Computed values

We ran PET-OMat-S (machine-learned potential) on the GeSi(112̄0) surface in R3̄m, no. 166 (H-capped slab of thickness 5.9 Å) and found that its surface energy γ relative to the bulk crystal and gas-phase H₂ is 0.135 J/m2.
We ran r2SCAN meta-GGA on the diamond cubic silicon(001) surface (H-capped slab of thickness 16.3 Å) and found that its surface energy γ relative to the bulk crystal and gas-phase H₂ is 0.521 J/m2.
We ran PET-MAD-S 1.6 (machine-learned potential) on the R8 germanium(101̄0) surface in R3̄, no. 148 (H-capped slab of thickness 3.6 Å) and found that its surface energy γ relative to the bulk crystal and gas-phase H₂ is 0.324 J/m2.
When the 2H-silicon carbide(101̄0) surface (H-capped slab of thickness 13.3 Å) is calculated with DFT (PBEsol), the surface energy γ relative to the bulk crystal and gas-phase H₂ is 0.010 J/m2.
When the Ge₃Si₂Sn(010) surface in Imm2, no. 44 (H-capped slab of thickness 12.3 Å) is calculated with DFT (PBE), the surface energy γ relative to the bulk crystal and gas-phase H₂ is 0.241 J/m2.
We ran r2SCAN meta-GGA on the (111) facet of diamond (carbon) (H-capped slab of thickness 22.6 Å) and found that its surface energy γ relative to the bulk crystal and gas-phase H₂ is -0.955 J/m2.
We ran DFT-LDA on the Ge₂SiSn(112̄0) surface in R3m, no. 160 (H-capped slab of thickness 8.4 Å) (remark: doubtful: it includes the strain energy of another functional's geometry) and found that its surface energy γ relative to the bulk crystal and gas-phase H₂ is 0.102 J/m2.
When the α-tin(111) surface (H-capped slab of thickness 7.6 Å) is calculated with PET-OMat-S (machine-learned potential), the surface energy γ relative to the bulk crystal and gas-phase H₂ is 0.338 J/m2.
We ran PET-OMAD-S (machine-learned potential) on the (100) surface of SnSi3 in Pmma (7.9 Å film, hydrogen-capped) and found that its surface energy γ relative to the bulk crystal and gas-phase H₂ is 0.146 J/m2.
We ran PET-OMat-S (machine-learned potential) on the GeSiSn(001) surface in C2/m, no. 12 (H-capped slab of thickness 5.3 Å) and found that its surface energy γ relative to the bulk crystal and gas-phase H₂ is 0.464 J/m2.
When the GeSi₅(100) surface in I4̄m2, no. 119 (H-capped slab of thickness 7.7 Å) is calculated with DFT (PBEsol), the surface energy γ relative to the bulk crystal and gas-phase H₂ is 0.206 J/m2.
We ran DFT (PBEsol) on the GeSi₂(112̄0) surface in P3m1, no. 156 (H-capped slab of thickness 3.9 Å) and found that its surface energy γ relative to the bulk crystal and gas-phase H₂ is 0.216 J/m2.